Simulation summary

## Ru(0001), with a quarter layer of O in hcp hollows (2×2), O atom (bonded to C and Hf, and to Ru of the surface; one of 2 alike) of intact adsorbed Hf(OMe)4, coverage 0.99 per nm²
PBEsol ΔSCF on r2SCAN+rVV10 geometries results
remark: not checked against measurements
core-level O 1s binding-energy shift (relative to O bonded to C and Hf in gaseous Hf(OMe)4, after adding the adsorbate-free surface's work function): -0.66 eV

## bare Si(100) p(2×2) surface with tilted dimers, O atom (bonded to H and C, and to Si of the surface) of intact adsorbed iPrOH, adsorbed at a surface density of 0.85 × 10¹⁴ per cm²
HSE06 ΔSCF on r2SCAN+rVV10 geometries results
remark: not checked against measurements
core-level O 1s binding-energy shift (relative to O bonded to H and C in gaseous iPrOH): 1.23 eV

## amorphous In-Ga-Zn oxide (In:Ga:Zn = 5:1:3), O atom (neighbours Zn at 1.84 Å (which has 3 O), Zn at 2.01 Å (5 O), In at 2.18 Å (6 O), In at 2.22 Å (6 O); 3.13 Å from the defect) at an O vacancy (charge +2; the missing O was bonded to 1 Ga and 2 Zn; nearest metals Zn at 2.4 Å, Zn at 2.5 Å, Ga at 2.7 Å, In at 2.9 Å and Ga at 3.4 Å)
HSE06 ΔSCF on r2SCAN geometries results
remark: not checked against measurements; a learned potential made the glass; without the cell's charged background, about 0.2 eV higher per unit of positive charge
O 1s XPS binding energy shift vs. the mean over O atoms in the defect-free film: 0.23 eV

## monoclinic HfO2 [P21/c, monoclinic], O–Zr defect pair (O_i–Zr_Hf), charge 0, on the O site with 3 Hf at 2.04 to 2.14 Å, atom: O with 1 O at 1.49 Å, 1 Zr at 2.19 Å and 2 Hf at 2.27 to 2.43 Å, part of the defect
PBEsol ΔSCF on r2SCAN geometries results
remark: such values missed their lab check
O 1s binding energy minus its site-averaged value in the defect-free lattice: 2.10 eV

## SiO2/Si(110), O atom (bonded to 2 Si at 1.62 to 1.66 Å with an angle of 142°; 3.3 Å from the defect's centre; 0.9 Å into the amorphous SiO2 from the interface) at a Si dangling bond (backed by three Si, a centre of the Pb family) (charge 0; spin moment 1 μB; 0.8 Å into the Si from the interface) in a stack
r2SCAN ΔSCF on HSE06 geometries results
remark: atoms' shifts narrowly missed their lab check; one small model of the interface; the mean of any spin-split line
O 1s XPS peak shift toward higher binding energy from the average position inside the amorphous SiO2 before the defect is introduced: -0.89 eV

## Si2N2O [Cmc21], P on Si's site next to interstitial H, charge 0, atom: O with 1 P at 1.61 Å and 1 Si at 1.65 Å, 1.6 Å from the defect
PBEsol ΔSCF on r2SCAN geometries results
remark: such values missed their lab check
O 1s XPS chemical shift relative to the defect-free host: 0.16 eV

## low-density non-crystalline InGaZnO4 (mass density 5.24 g/cm³), O atom (of those within 4 Å) whose 1s level changes most at an O vacancy (charge 0)
r2SCAN ΔSCF results
remark: not checked against measurements; a learned potential made the glass; some sites aren't minima in HSE06; some sites include a lasting rearrangement of the glass
O 1s BE shift vs. the defect-free film's O mean (average of 32 sites): 0.08 eV
ΔBE(O 1s) relative to the O mean in the defect-free film (min of 32 sites): -0.76 eV
highest O 1s core-level shift among 32 sites, relative to the mean O 1s binding energy of the defect-free film: 0.91 eV
1-standard-deviation spread of the O 1s XPS chemical shift over 32 sites: 0.44 eV
O 1s core-level binding energy shift relative to the O average in the defect-free film, averaged over the 4 sites bonded to 1 Ga and 2 Zn: 0.43 eV
O 1s core-level binding energy shift relative to the O average in the defect-free film, averaged over the 3 sites bonded to 1 Ga and 3 Zn: 0.63 eV

## a-Al2O3 on (-201)-oriented β-Ga2O3, O atom (bonded to 3 Al at 1.79 to 1.93 Å and 1 Ga at 2.14 Å; 1.0 Å into the amorphous Al2O3 from the interface) in a stack
PBEsol ΔSCF on HSE06 geometries results
remark: atoms' shifts narrowly missed their lab check; one small model of the interface; the glass has partly ordered; includes this model's interface dipole
O 1s XPS chemical shift from the mean line in the interior of the β-Ga2O3 layer: 0.24 eV
initial-state part of the O 1s shift (relative to the mean line inside the β-Ga2O3): -0.48 eV
final-state (screening) part of the O 1s shift (relative to the mean line inside the β-Ga2O3): 0.72 eV

## amorphous phase of In-Ga-Zn-O with 3:1:1 cation stoichiometry, O atom (neighbours Ga at 1.92 Å (which has 4 O), Zn at 1.99 Å (4 O), In at 2.15 Å (5 O), In at 2.48 Å (6 O); 2.55 Å from the defect) at an O vacancy (charge 0; the missing O was bonded to 2 In, 1 Ga and 1 Zn; nearest metals In at 1.4 Å, Ga at 1.7 Å, Zn at 2.5 Å, In at 2.5 Å and In at 3.7 Å)
HSE06 ΔSCF on r2SCAN geometries results
remark: not checked against measurements; a learned potential made the glass
O 1s XPS binding energy shift vs. the mean over O atoms in the defect-free film: 0.24 eV

## amorphous phase of In-Ga-Zn-O with 1:1:4 cation stoichiometry, O atom (of a hydroxyl; neighbours Zn at 2.00 Å (which has 4 O), In at 2.28 Å (5 O), In at 2.42 Å (3 O); H at 0.979 Å; 0.98 Å from the defect) at interstitial H (charge -1; as a hydroxyl; nearest metals Zn at 2.5 Å, Zn at 2.6 Å, In at 2.7 Å, In at 2.8 Å and Zn at 2.9 Å)
r2SCAN ΔSCF results
remark: a learned potential made the glass; it may ionize in a larger cell; metals trap two of the electrons, and in HSE06 such forms are almost never as stable as charge +1; without the cell's charged background, about 0.2 eV higher per unit of positive charge
O 1s XPS binding energy shift vs. the mean over O atoms in the defect-free film: 1.61 eV

## alpha-Al2O3, interstitial Co (Co_i), charge +3, atom: O with 1 Co at 1.88 Å and 4 Al at 1.90 to 2.15 Å, 1.9 Å from the defect
r2SCAN ΔSCF results
remark: such values missed their lab check
O 1s XPS chemical shift relative to the defect-free host: 1.90 eV
initial-state contribution to the O 1s core-level shift relative to the perfect crystal: 2.49 eV
final-state relaxation contribution to the O 1s BE shift from the perfect-lattice value: -0.59 eV

## bare NiAl (110) substrate, O atom (in Cl3MoO; bonded to Mo, and to Al of the surface) of reacted MoOCl4 (split into Cl3MoO (on Al and Ni) and Cl (on Al and Ni)), adsorbed at a surface density of 1.08 × 10¹⁴ per cm²
RPBE ΔSCF on r2SCAN+rVV10 geometries results
remark: not checked against measurements; other products may be lower
O 1s binding energy shift relative to O bonded to Mo in gas-phase MoOCl4 (work function of the adsorbate-free surface added): -4.17 eV

## low quartz (SiO2), vacancy–F defect pair (V_Si–F_O), charge +1, atom: O with 2 O at 1.42 to 1.49 Å, part of the defect
PBEsol ΔSCF on r2SCAN geometries results
remark: such values missed their lab check; an unsure alignment; less sure, as charge may have moved towards the hole
O 1s XPS chemical shift relative to the defect-free host: 3.18 eV

## amorphous phase of In-Ga-Zn-O with 1:1:2 cation stoichiometry, O atom (neighbours Zn at 1.88 Å (which has 4 O), Zn at 1.94 Å (4 O), Zn at 2.00 Å (4 O); 1.52 Å from the defect) at an O vacancy holding one H (charge -1; as H on metal; the missing O was bonded to 1 Ga and 2 Zn; nearest metals Zn at 1.6 Å, Zn at 1.9 Å, Ga at 2.0 Å, Zn at 2.9 Å and Ga at 3.3 Å)
LAK ΔSCF on r2SCAN geometries results
remark: not checked against measurements; a learned potential made the glass; it may ionize in a larger cell; metals trap two of the electrons, and in HSE06 such forms are almost never as stable as charge +1; without the cell's charged background, about 0.2 eV higher per unit of positive charge
O 1s XPS binding energy shift vs. the mean over O atoms in the defect-free film: -1.41 eV

## amorphous HfO2 on amorphous InGaZnO4, O atom (bonded to 3 Ga at 1.87 to 1.92 Å; 3.0 Å from the defect's centre; 4.6 Å into the amorphous InGaZnO4 from the interface) at an O vacancy (charge +2; 6.5 Å into the amorphous InGaZnO4 from the interface) in a stack
HSE06 ΔSCF results
remark: atoms' shifts narrowly missed their lab check; one small model of the interface
O 1s BE shift vs. the same atom without the defect: 0.26 eV

## monoclinic Ga2O3, substitutional Bi impurity at the Ga site (Bi_Ga), charge 0, on the Ga site with 6 O at 1.94 to 2.07 Å, atom: O with 3 Ga at 1.86 to 1.99 Å, 3.1 Å from the defect
PBEsol ΔSCF on r2SCAN geometries results
remark: such values missed their lab check
O 1s BE shift referenced to the same crystallographic site in the pristine host: 0.24 eV
O 1s binding energy minus its site-averaged value in the defect-free lattice: 0.35 eV

## bare MgO (100) substrate, O atom (bonded to O and 2 Mg of the surface) of adsorbed atomic O, adsorbed at a surface density of 0.71 × 10¹⁴ per cm²
PBEsol ΔSCF on r2SCAN+rVV10 geometries results
remark: not checked against measurements; less sure, as electrons probably drifted into a level that the hole pulls down
O 1s chemical shift referenced to the oxygen atom bonded to 2 H in the free H2O molecule: -4.26 eV

## non-crystalline Al2O3 layer over a non-crystalline InGaZnO4 underlayer, O atom (bonded to 1 H at 0.97 Å, 1 Al at 1.94 Å and 1 Ga at 1.95 Å; bonded to the added H; 0.8 Å into the amorphous InGaZnO4 from the interface) at a Ga vacancy with added 2 H (charge +1; 2.0 Å into the amorphous InGaZnO4 from the interface) in a stack
r2SCAN ΔSCF on HSE06 geometries results
remark: atoms' shifts narrowly missed their lab check; one small model of the interface; includes a wider rearrangement of the stack; a lower structure may be missing
O 1s XPS peak shift toward higher binding energy from the average position inside the amorphous InGaZnO4 before the defect is introduced: 1.38 eV

## a-InZnO (In:Zn = 1:2), O atom (of a hydroxyl; neighbours Zn at 2.04 Å (which has 4 O), Zn at 2.06 Å (3 O), Zn at 2.10 Å (5 O); H at 0.970 Å; 0.97 Å from the defect) at interstitial H (charge -1; as a hydroxyl; nearest metals Zn at 2.5 Å, Zn at 2.5 Å, Zn at 2.6 Å, Zn at 2.6 Å and In at 2.7 Å)
LAK ΔSCF on r2SCAN geometries results
remark: a learned potential made the glass; it may ionize in a larger cell; metals trap two of the electrons, and in HSE06 such forms are almost never as stable as charge +1; without the cell's charged background, about 0.2 eV higher per unit of positive charge
O 1s XPS binding energy shift vs. the mean over O atoms in the defect-free film: 1.53 eV

## HfSiO4 [I41/amd], vacancy of Hf next to a vacancy of O, charge -2, atom: O with 2 Si at 1.65 to 1.76 Å and 1 Hf at 2.31 Å, 4.2 Å from the defect
PBEsol ΔSCF on r2SCAN geometries results
remark: such values missed their lab check
O 1s XPS chemical shift relative to the defect-free host: 0.86 eV

## amorphous phase of In-Ga-Zn-O with 2:1:2 cation stoichiometry, O atom (of a hydroxyl; neighbours In at 2.21 Å (which has 5 O), In at 2.25 Å (6 O); H at 0.968 Å; 0.97 Å from the defect) at interstitial H (charge -1; as a hydroxyl; nearest metals In at 2.6 Å, In at 2.6 Å, Zn at 2.7 Å, Zn at 2.8 Å and Zn at 3.0 Å)
LAK ΔSCF on r2SCAN geometries results
remark: a learned potential made the glass; it may ionize in a larger cell; metals trap two of the electrons, and in HSE06 such forms are almost never as stable as charge +1; includes a lasting rearrangement of the glass; without the cell's charged background, about 0.2 eV higher per unit of positive charge
O 1s XPS binding energy shift vs. the mean over O atoms in the defect-free film: 1.39 eV

## non-crystalline HfO2 on top of a single MoS2 monolayer, O atom (bonded to 5 Hf at 2.13 to 2.79 Å; 2.3 Å from the defect's centre; 6.1 Å into the amorphous HfO2 from the interface) at an O vacancy (charge +2; 6.1 Å into the amorphous HfO2 from the interface) in a stack
PBEsol ΔSCF on HSE06+D3(BJ) geometries results
remark: atoms' shifts narrowly missed their lab check; one small model of the interface; includes a wider rearrangement of the stack
O 1s BE shift vs. the same atom without the defect: 0.40 eV
initial-state part of the defect-induced O 1s BE shift (same atom, with vs. without the defect): 0.52 eV
final-state contribution to the O 1s core-level shift relative to the same atom without the defect: -0.12 eV

## m-phase HfO2(010) film between TiN(001) contacts, O atom (bonded to 3 Hf at 2.04 to 2.13 Å; 2.6 Å from the defect's centre; 4.3 Å into the monoclinic HfO2(010) from the electrode's outer plane) at F on O's site (2.1 Å into the monoclinic HfO2(010) from the electrode's outer plane) in a stack
r2SCAN ΔSCF results
remark: atoms' shifts narrowly missed their lab check; one small model of the interface; the stack has a lower, rebuilt form; includes a wider rearrangement of the stack; atoms move off their sites
O 1s BE shift vs. the same atom without the defect: 1.22 eV

## amorphous phase of In-Ga-Zn-O with 2:1:3 cation stoichiometry, O atom (of those within 4 Å) whose 1s level changes most at an O vacancy holding one H (charge -1; with two electrons trapped on metals)
HSE06 ΔSCF on r2SCAN geometries results
remark: not checked against measurements; a learned potential made the glass; without the cell's charged background, about 0.2 eV higher per unit of positive charge; some sites may ionize in a larger cell; some sites include a lasting rearrangement of the glass; most sites are probably less stable than at charge +1
O 1s BE shift vs. the defect-free film's O mean (average of 6 sites): -0.27 eV
ΔBE(O 1s) relative to the O mean in the defect-free film (min of 6 sites): -0.90 eV
highest O 1s core-level shift among 6 sites, relative to the mean O 1s binding energy of the defect-free film: 0.28 eV